compound  symmetry  method  remark  magnetic moment [Bohr magnetons per atom]
TlCuMn3S4  Cmme  r2SCAN  -  0.00
Ni2VO4  Fd-3m  r2SCAN  -  0.43
Cs2F6S  Fm-3m  r2SCAN  -  0.00
Na2ZnH4  P-421c  r2SCAN  -  0.00
BaCaCs2Sb2  P4/nmm  r2SCAN+rVV10  -  0.00
B6Mn2O11  P4bm  r2SCAN+U  -  0.00
Ru4Rh3Pt9  Pm-3m  r2SCAN  -  0.00
K2MoF6  P-3m1  r2SCAN+U  the magnetic order is undecided  0.22
CaLaNaSb2  P21/m  r2SCAN  -  0.00
UNBr  P4/nmm  HSE06+D3  -  0.67
NiP2Th2  P63/mmc  r2SCAN  -  0.00
C2CoN4Ni  P-6m2  r2SCAN+rVV10  -  0.00
cubic Laves phase Al2Y  -  PBE  -  0.00
Mn2PPoRb  I4mm  r2SCAN  -  0.00
Ba6Ge2Pb  P-62m  r2SCAN+rVV10  -  0.00
Br6Cs2Si  Fm-3m  r2SCAN+rVV10  -  0.00
LaCrC2  P4/nmm  r2SCAN  -  0.00
Cs2ThF6  Fm-3m  HSE06  -  0.00
CHNCl4  P-1  r2SCAN+D4  -  0.00
O6Ra2TiZr  Amm2  r2SCANh  -  0.00
NiFe2TaO6  P1  r2SCAN  -  0.70
B2CeRu2  Fddd  r2SCAN  -  0.11
NiBrCl  R3m  PBE  -  0.00
MnRh2Ti  P4/mmm  r2SCAN  -  1.22